DFT results

transition-state theory on optB88-vdW//r²SCAN+rVV10 gives the reaction O-H* + Hf(OtBu)4 → O-Hf(OtBu)3* + tBuOH (Hf(OtBu)4 = tetrakis(tert-butoxo)hafnium) on amorphous Ta2O5 with 4.7 OH per nm² (1.27 nm² cell, gas at 10 Pa) (remark: not checked against measurements; one patch of a glass that a learned potential made; the slab has a lower form) an Arrhenius desorption energy E_des of the gaseous product, T = 250 °C of 0.94 eV and a log10(k_des/s⁻¹) of the gaseous product at 250 °C of 10.0. transition-state theory on optB88-vdW//r²SCAN+rVV10 gives the reaction [C4H7O2]* + MoCl5 → Cl* + [C4H7O2]MoCl4 at a full inhibitor layer of butanoic acid (bound by nPrCOOH + OH* → C4H7O2* + H2O; 3.4 per nm²) on amorphous SiO2 with 4.1 OH per nm² (1.45 nm² cell, gas at 10 Pa) (remark: not checked against measurements; one patch of a glass that a learned potential made; the separated products may be too high; the slab has a lower form; with estimated vibrations) an Arrhenius desorption energy E_des of the gaseous product, T = 400 °C of 1.43 eV and a log10(k_des/s⁻¹) of the gaseous product at 400 °C of 8.6. transition-state theory on ωB97M-V//r²SCAN+rVV10 predicts that the reaction O-H* + MoO2Cl2 → O-MoO2Cl* + HCl at a full inhibitor layer of butyltrihydroxysilane (bound by Si(nBu)(OH)3 + OH* → SiC4H11O3* + H2O; 3.6 per nm²), less one molecule per cell, on amorphous Al2O3 with 7.2 OH per nm² (1.11 nm² cell, gas at 10 Pa) (remark: not checked against measurements; one patch of a glass that a learned potential made; the separated products may be too high; the slab has a lower form; with estimated vibrations) has an Arrhenius desorption energy E_des of the gaseous product, T = 400 °C of 0.36 eV and a log10(k_des/s⁻¹) of the gaseous product at 400 °C of 12.4. transition-state theory on rev-vdW-DF2//r²SCAN+rVV10 predicts that the reaction O-H* + Hf(NMe2)4 → O-Hf(NMe2)3* + HNMe2 (Hf(NMe2)4 = tetrakis(dimethylamido)hafnium) on amorphous InGaZnO4 surface with an OH density of 6.9 nm⁻² (cell footprint 1.16 nm², gas pressure set to 10 Pa) (remark: not checked against measurements; a lower, reacted state exists; one patch of a glass that a learned potential made; the slab has a lower form) has an Arrhenius desorption energy E_des of the gaseous product, T = 250 °C of 0.67 eV and a log10(k_des/s⁻¹) of the gaseous product at 250 °C of 12.2. transition-state theory on r²SCAN+rVV10 predicts that the reaction [C6H6N]* + Hf(MeCp)2Me2 → Me* + [C6H6N]Hf(MeCp)2Me (Hf(MeCp)2Me2 = dimethylbis(methylcyclopentadienyl)hafnium) at a full inhibitor layer of aniline (bound by aniline + OH* → C6H6N* + H2O; 4.2 per nm²), less one molecule per cell, on amorphous HfO2 with 6.7 OH per nm² (1.19 nm² cell, gas at 10 Pa) (remark: not checked against measurements; one patch of a glass that a learned potential made; with estimated vibrations) has an Arrhenius desorption energy E_des of the gaseous product, T = 250 °C of 1.12 eV, a log10 A (s⁻¹) for desorption of the gaseous product at 250 °C of 19.9 and a log10(k_des/s⁻¹) of the gaseous product at 250 °C of 9.0. transition-state theory on r²SCAN+rVV10 gives the reaction O-H* + HfI4 → O-HfI3* + HI on hydroxylated monoclinic ZrO2(-111) facet bearing 4.5 bridging OH groups per square nanometer (cell footprint 1.33 nm², gas pressure set to 10 Pa) (remark: not checked against measurements; other bonds change too) an Arrhenius desorption energy E_des of the gaseous product, T = 250 °C of 0.51 eV, a log10 A (s⁻¹) for desorption of the gaseous product at 250 °C of 15.2 and a log10(k_des/s⁻¹) of the gaseous product at 250 °C of 10.3. transition-state theory on optB88-vdW//r²SCAN+rVV10 predicts that the reaction NH2* + CF3C2H4SH → C3H4F3S* + NH3 on amorphous Si3N4 with 4.3 NH2 and 4.3 NH per nm² (1.16 nm² cell, gas at 10 Pa) (remark: not checked against measurements; its edge-sharing tetrahedra may be unusually reactive; one patch of a glass that a learned potential made; the slab has a lower form) has an Arrhenius desorption energy E_des of the gaseous product, T = 250 °C of 0.45 eV and a log10(k_des/s⁻¹) of the gaseous product at 250 °C of 10.4. transition-state theory on optB88-vdW//r²SCAN+rVV10 gives the reaction [C2H5O]* + Hf(OtBu)4 → OtBu* + [C2H5O]Hf(OtBu)3 (Hf(OtBu)4 = tetrakis(tert-butoxo)hafnium) at a full inhibitor layer of ethanol (bound by EtOH → C2H5O* + ½ H2; 4.7 per nm²), less one molecule per cell, on bare Cu(111) (1.48 nm² cell, gas at 10 Pa) (remark: not checked against measurements; with estimated vibrations) an Arrhenius desorption energy E_des of the gaseous product, T = 250 °C of 1.36 eV and a log10(k_des/s⁻¹) of the gaseous product at 250 °C of 5.9.